Bi2MgCa2 (Cmc21) was studied in r2SCAN+rVV10, where its elastic stiffness C44 equals 17.3 GPa, its elastic stiffness C55 equals 30.0 GPa and its elastic stiffness C66 equals 34.1 GPa.
CuMn2CrO6 (P1) was studied in r2SCAN+U, where its elastic stiffness C24 equals 22.9 GPa, its elastic stiffness C25 equals -10.8 GPa, its elastic stiffness C26 equals 1.5 GPa, its elastic stiffness C34 equals 33.0 GPa, its elastic stiffness C35 equals -18.6 GPa and its elastic stiffness C36 equals 4.5 GPa.
Within r2SCAN, RhAl8 (I4/mmm) (remark: elastically unstable) is found to have an elastic stiffness C11 of 117 GPa, an elastic stiffness C12 of 131 GPa, an elastic stiffness C13 of 85.8 GPa, an elastic stiffness C33 of 172 GPa, an elastic stiffness C44 of 26.5 GPa and an elastic stiffness C66 of 49.5 GPa.
Ag2SiTe2Se (Cmc21) was studied in r2SCAN+rVV10, where its elastic stiffness C11 equals 60.5 GPa, its elastic stiffness C12 equals 43.0 GPa, its elastic stiffness C13 equals 37.0 GPa, its elastic stiffness C22 equals 70.0 GPa, its elastic stiffness C23 equals 37.4 GPa and its elastic stiffness C33 equals 77.0 GPa.
Within r2SCAN, Al2NiNb (P4/mmm) is found to have an elastic stiffness C11 of 277 GPa, an elastic stiffness C12 of 93.4 GPa, an elastic stiffness C13 of 130 GPa, an elastic stiffness C33 of 219 GPa, an elastic stiffness C44 of 124 GPa and an elastic stiffness C66 of 64.6 GPa.
Pt3CaSi2 (C2/m) was studied in r2SCAN, where its elastic stiffness C46 equals 2.1 GPa.
Ba2GeS4 (P21/m) was studied in r2SCAN+rVV10, where its elastic stiffness C46 equals -2.8 GPa.
Within r2SCAN, K2PdS8O26 (P-1) is found to have an elastic stiffness C45 of -0.5 GPa, an elastic stiffness C46 of 1.0 GPa and an elastic stiffness C56 of 0.6 GPa.
AgMgCe (P-62m) was studied in r2SCAN, where its elastic stiffness C11 equals 68.1 GPa, its elastic stiffness C12 equals 34.3 GPa, its elastic stiffness C13 equals 45.1 GPa, its elastic stiffness C33 equals 61.3 GPa and its elastic stiffness C44 equals 26.5 GPa.
Within r2SCAN+U, Cr3CoP6Te2O24 (P1) is found to have an elastic stiffness C44 of 28.4 GPa, an elastic stiffness C55 of 49.8 GPa, an elastic stiffness C66 of 51.8 GPa, an elastic stiffness C14 of -5.2 GPa, an elastic stiffness C15 of 12.8 GPa and an elastic stiffness C16 of 1.8 GPa.
LuPrSe3 (Cmcm) was studied in r2SCAN+rVV10, where its elastic stiffness C11 equals 140 GPa, its elastic stiffness C12 equals 43.3 GPa, its elastic stiffness C13 equals 42.9 GPa, its elastic stiffness C22 equals 102 GPa, its elastic stiffness C23 equals 56.1 GPa and its elastic stiffness C33 equals 129 GPa.
Nd2Te4O11 (C2/c) was studied in r2SCAN, where its elastic stiffness C44 equals 37.1 GPa, its elastic stiffness C55 equals 41.7 GPa, its elastic stiffness C66 equals 45.2 GPa, its elastic stiffness C15 equals -17.1 GPa, its elastic stiffness C25 equals -10.7 GPa and its elastic stiffness C35 equals -19.3 GPa.